La3CuSiS7 (P63), As substituting for S (site 3 of 3), 1 in 28 by DFT (PBEsol) → ΔE$_{sub}$ 2.73 eV
CuSc$_2$Se (001) (#63), 11.6 Å film by DFT (PBEsol) → electronic density of states near the Fermi level (within about 0.2 eV) 0.664 states/eV per atom
In2GeSTe2 (P3m1), (11-20) surface, 6.2 Å film by hybrid DFT (HSE06) → E$_{vac}$ − E$_{VBM}$ 4.34 eV
SnAlV$_6$ (#200), cadmium substitutional on aluminum ($\mathrm{Cd_{Al}}$), 1 in 4 by r2SCAN+SOC → electronic density of states near the Fermi level (within about 0.4 eV) 1.271 states/eV per atom
PdLi$_2$I$_6$, free-standing 2D crystal by DFT (r2SCAN) → lattice parameter a 7.125 Å, thickness t measured between outermost atomic centres 3.180 Å
Sc2TaNbGe2 (P-4m2), (001) surface, 22.1 Å film by r2SCAN+SOC (remark: doubtful: it includes the strain energy of another functional's geometry) → surface energy γ 1.09 J/m2
Ca3N2 (P-3m1), (11-20) surface, 7.7 Å film by HSEsol → computed band gap E$_g$ 1.33 eV [observed: bulk Ca3N2 (α, anti-bixbyite, Ia-3): band gap 1.55 eV]
PtCoIr$_2$ (#160), neutral cobalt vacancy (VCo), 36-atom cell, from the pure elements by hybrid DFT (HSE06) (remark: doubtful: it includes the strain energy of another functional's geometry) → energy of formation 2.09 eV
ZnSn4 (Ccce), (001) surface, 9.8 Å film by hybrid DFT (HSE06) (remark: doubtful) → electronic density of states near the Fermi level (within about 0.2 eV) 0.326 states/eV per atom
Au$_2$Ba$_4$AsP (#10), neutral interstitial copper atom ($\mathrm{Cu_{i}}$), 32-atom cell by r2SCAN+D3(BJ)-ATM (remark: doubtful) → total magnetization of the cell 0.214 μ_B, largest local magnetic moment (spin contribution) 0.008 μ_B
IrTa (#51), molybdenum substitutional on tantalum (MoTa) (site 2 of 2), 1 in 12 by hybrid DFT (HSE06) → electronic density of states near the Fermi level (within about 0.4 eV) 0.548 states/eV per atom
Al$_2$Zr$_3$ (#136) by DFT (PBEsol) → atomic volume 19.9 Å^3/atom
SnInSb (11$\bar{2}$0) (#186), 4.2 Å film by DFT (LDA) (remark: doubtful) → electronic density of states near the Fermi level (within about 0.2 eV) 0.444 states/eV per atom
CaMgAuIn (C2/m) by rMS-RPBEl → electronic density of states near the Fermi level (within about 0.2 eV) 0.427 states/eV per atom
PdNiZn5 (P4/mmm), neutral Zn interstitial, 28-atom cell by rVV10 → electronic density of states near the Fermi level (within about 0.4 eV) 0.341 states/eV per atom
Ti2BiSb (P21) by DFT (PBEsol) → ΔH$_f$ -0.39 eV per atom
CuCo$_2$Ca$_2$O$_5$ (#38) by MACE-MPA-0 (machine-learned potential) → max. Γ phonon freq. (computed cell) 495.4 cm-1
LuBi3O6 (R-3), Se substituting for O (4-fold site), 1 in 24 by DFT (r2SCAN) → mean distance between the dopant and its 4 nearest neighbours 2.872 Å, atomic volume change ΔΩ/Ω$_0$ 4.549 %
SnCa$_2$S$_4$ (#40), neutral sulfur vacancy (VS) (site 3 of 3), 28-atom cell, from the pure elements by LAK (remark: doubtful: it includes the strain energy of another functional's geometry) → energy of formation 1.40 eV
B2 RuV (#221), antimony substitutional on vanadium ($\mathrm{Sb_{V}}$), 1 in 16 by DFT (PBEsol) → ΔE$_{sub}$ 0.58 eV
PtSn$_2$S$_5$Se (#8), free-standing 2D crystal, 1 layer by HISS (remark: doubtful) → E$_{vac}$ − E$_{CBM}$ 4.49 eV
Co$_2$YP$_2$ (#164), carbon substitutional on phosphorus (CP), 1 in 12 by hybrid DFT (HSE06) → ΔE$_{sub}$ 2.79 eV
TiZnNa$_2$SSe$_3$ (#8) by DFT (r2SCAN) → atomic volume 24.2 Å^3/atom
Ru$_5$TaSi$_4$ (101) (#123), 8.6 Å film by DFT (r2SCAN) (remark: doubtful) → electronic density of states near the Fermi level (within about 0.2 eV) 0.438 states/eV per atom